Simulation summary

SnRhHfLi in F-43m, No. 216 by PET-OMAD-S (machine-learned potential) -> E_f -0.7 eV atom⁻¹
CaSrRa2Br8 in C2/m, No. 12 by r²SCAN -> E_f -2.5 eV atom⁻¹